Compound, System, Functional, Remark, Result
substitutional N at a site 2.5 Å below the Cu(110) surface, N relaxes off the site, rev-vdW-DF2, "this method missed its lab check on pure metals; metastable, as a structure with a displaced host atom lies lower", "ΔE_sub (N from NH3(g) − 3/2 H2(g), Cu to Cu(s)) 3.41 eV; segregation energy ΔE_seg referenced to a like site 3.7 Å beneath the surface (negative values favour this site) -0.07 eV"
Ge in place of one Ni atom 4.0 Å below the ferromagnetic Ni(111) surface, -, r²SCAN+rVV10 on rescaled rev-vdW-DF2 geometries, the same calculation in rev-vdW-DF2 missed its lab check on pure metals, "Ge-for-Ni substitutional energy E_subst (reference states: pure solid Ge, pure ferromagnetic solid Ni) -0.80 eV"
In in place of one Si atom 4.4 Å below the Si-terminated C54-TiSi2(111) surface, axes a < b < c, rev-vdW-DF2, this method missed its lab check on pure metals; the clean surface is partly reconstructed, "ΔE_sub (In from InH3(g) − 3/2 H2(g), Si to Si(s)) -0.45 eV"
Si-terminated Mo3Si(110) with one Mo atom 0.6 Å below the surface replaced by P, P relaxes off the site, rev-vdW-DF2, this method missed its lab check on pure metals, "ΔE_sub (P from PH3(g) − 3/2 H2(g), Mo to Mo(s)) 0.38 eV; segregation energy ΔE_seg referenced to a like site 4.1 Å beneath the surface (negative values favour this site) -0.28 eV"
Pt in place of one Si atom 0.6 Å below the Si-terminated hexagonal MoSi2(10-11) surface, -, r²SCAN+rVV10 on rescaled rev-vdW-DF2 geometries, the same calculation in rev-vdW-DF2 missed its lab check on pure metals, Pt-for-Si substitution energy vs. solid platinum and silicon 0.34 eV; segregation energy ΔE_seg referenced to a like site 4.5 Å beneath the surface (negative values favour this site) -1.09 eV
Rh_Ti in a-Ru50Ti50, mean over sites, PBEsol on r²SCAN geometries, not checked against measurements; a learned potential made the glass; only 1 site gave a value, substitution energy relative to bulk Rh and bulk Ti 0.36 eV
substitutional Sn at a site 1.8 Å below the Ir(100) surface, -, rev-vdW-DF2, "this method missed its lab check on pure metals; the real surface reconstructs, unlike this one", substitutional energy of Sn at the Ir site (reference states: crystalline α-Sn and Ir) 0.72 eV; segregation energy ΔE_seg referenced to a like site 3.8 Å beneath the surface (negative values favour this site) 0.02 eV
B substituting for one W atom in the first layer of the W(100) surface, B relaxes off the site, r²SCAN+rVV10 on rescaled rev-vdW-DF2 geometries, the same calculation in rev-vdW-DF2 missed its lab check on pure metals, "ΔE_sub (B from BH3(g) − 3/2 H2(g), W to W(s)) -1.73 eV; segregation energy ΔE_seg referenced to a like site 4.6 Å beneath the surface (negative values favour this site) -3.96 eV"
substitutional Cu at a site 2.1 Å below the Ru(0001) surface, -, BEEF-vdW on rescaled rev-vdW-DF2 geometries, the same calculation in rev-vdW-DF2 missed its lab check on pure metals, Cu-for-Ru substitution energy vs. solid copper and ruthenium 0.88 eV; segregation energy ΔE_seg referenced to a like site 4.2 Å beneath the surface (negative values favour this site) 0.09 eV
fluorine replacing one aluminum atom in the outermost layer of the (111) surface of Al3Sc terminated by aluminum and scandium, F relaxes off the site, BEEF-vdW on rescaled rev-vdW-DF2 geometries, the same calculation in rev-vdW-DF2 missed its lab check on pure metals, "substitutional formation energy E_f (μ_F from gaseous HF minus 1/2 H2, μ_Al from bulk solid Al) -1.17 eV; segregation energy ΔE_seg referenced to a like site 4.9 Å beneath the surface (negative values favour this site) -2.22 eV"
"CuAl2(001) (θ phase, Al termination) with Cu on one top-plane Al site", -, RPBE on rescaled rev-vdW-DF2 geometries, the same calculation in rev-vdW-DF2 missed its lab check on pure metals, Cu-for-Al substitution energy vs. solid copper and aluminum 0.19 eV; segregation energy ΔE_seg referenced to a like site 4.7 Å beneath the surface (negative values favour this site) -0.06 eV
Si-terminated CoSi2(111) surface with one Si atom at 4.5 Å depth replaced by Sb, -, rev-vdW-DF2, this method missed its lab check on pure metals; the thin clean slab is slightly more stable with its upper planes slid, "ΔE_sub (Sb from SbH3(g) − 3/2 H2(g), Si to Si(s)) 0.25 eV; segregation energy ΔE_seg referenced to a like site 6.1 Å beneath the surface (negative values favour this site) 0.01 eV"